DFT results

Crystal & Symmetry & Case & Theory & Remark & Result & experimental value \\
\hline
Cu$_3$NaS$_2$SeTeZr & No. 8 & - & SevenNet-l3i5 (machine-learned potential) & - & isotropic shear modulus μ (Hill approximation) 16.84 GPa; E$_{Hill}$ 43.87 GPa; highest zone-center phonon frequency of the computed cell 384.0 cm-1; isotropic Poisson ratio (VRH) 0.302; longitudinal acoustic velocity (polycrystalline average) 3.568 km s⁻¹; transverse elastic wave velocity in the polycrystal 1.899 km s⁻¹ & - \\
AgMg$_2$Y$_3$(110) surface & No. 123 & 7.8-Å-thick slab & BLYP & - & density of states within about 0.2 eV of the Fermi energy 1.177 states/eV per atom & - \\
Ag$_2$Au$_3$Hg$_2$Mg$_2$ & No. 8 & - & MACE-MPA-0 (machine-learned potential) & - & E$_{form}$ -0.23 eV per atom & - \\
Co$_7$Ti$_6$ & No. 166 & - & r2SCAN meta-GGA & doubtful & net magnetization 0.46 Bohr magnetons per atom & - \\
SeTe$_3$W$_2$ & No. 11 & two-dimensional (2D) nanosheet, thickness 1 layer & vdW-DF2 & - & cleavage energy E$_{cl}$ 0.28 J/m^2 & - \\
Cd$_2$MgS$_2$Se & No. 8 & - & PBE0-1/3 & - & calculated band gap 3.88 eV & - \\
Mg4La2PtPd & Amm2 & (010) surface, 4.3 Å film & HSE06 hybrid DFT & doubtful & E$_{vac}$ − E$_F$ 2.75 eV & - \\
Rh$_3$Ru(111) surface & No. 221 & 8.7-Å-thick slab & optB88-vdW & doubtful & density of states within about 0.2 eV of the Fermi energy 1.338 states/eV per atom & - \\
N$_2$PSbTi$_4$ & No. 187 & - & HISS & - & density of states within about 0.4 eV of the Fermi energy 0.388 states/eV per atom & - \\
Te2As2Se & - & sheet & HISS & - & valence band maximum below the vacuum level 5.42 eV & - \\
AgAlAu$_4$Mg$_2$ & No. 166 & neutral V$_{Mg}$, 32-atom supercell & r2SCAN meta-GGA & doubtful: the result may have an error that comes from the set-up or the analysis & average nearest-neighbor outward relaxation at the defect site -0.094 Å & - \\
cotunnite HfO$_2$(010) surface & No. 62 & 6.6-Å-thick slab & HSE06 hybrid DFT & - & electron affinity (EA) 2.41 eV & HfO2 (phase not stated): electron affinity 2.7 eV \\
Al$_{11}$CaRh & No. 2 & neutral C$_{i}$, 26-atom supercell & vdW-DF3-opt1 & - & density of states within about 0.4 eV of the Fermi energy 0.354 states/eV per atom & - \\
Ba3Zn4Ge2 & C2/m & (110) surface, 16.5 Å film & r2SCAN meta-GGA & - & E$_{vac}$ − E$_F$ 3.09 eV & - \\
La$_3$Sn$_2$Zn$_2$ & No. 71 & - & DFT (PBEsol) & - & density of states within about 0.4 eV of the Fermi energy 0.884 states/eV per atom & - \\
In$_2$TaTi$_3$ & No. 123 & - & DFT (PBEsol) & - & average volume per atom 18.1 Å³/atom & - \\
Cu$_2$GeTe$_3$ & No. 8 & - & HSE06 hybrid DFT & - & density of states within about 0.4 eV of the Fermi energy 0.100 states/eV per atom & - \\
Bi3Sb3Te8 & C2/m & - & r2SCAN meta-GGA & doubtful: the k-mesh, or the interpolation on it, may be too coarse & unit cell dimension a 15.20 Å; lattice parameter b 8.851 Å; unit-cell edge length c 8.921 Å & - \\
RbNaO & P4/nmm & (100) surface, 6.1 Å film & DFT (PBEsol) & - & surface energy 0.40 J/m^2 & - \\
AuPdSbSn(11-20) surface & No. 156 & 6.3-Å-thick slab & DFT (PBEsol) & - & surface energy 0.90 J/m^2 & - \\
Ca$_2$LaNi(110) surface & No. 99 & 7.5-Å-thick slab & MACE-MPA-0 (machine-learned potential) & - & surface energy 0.50 J/m^2 & - \\
Ti3Ru & Immm & (100) surface, 9.2 Å film & r2SCAN meta-GGA & - & E$_{vac}$ − E$_F$ 3.44 eV & - \\
alpha-cristobalite O$_2$Si & No. 92 & neutral Si$_{i}$, 24-atom supercell & GW (G0W0 from r2SCAN) & - & calculated electronic gap between occupied and empty levels 4.036 eV & - \\
zinc-blende AlAs & F-43m & (110) surface, 6.0 Å film & r2SCAN meta-GGA & - & surface energy 0.92 J/m^2 & - \\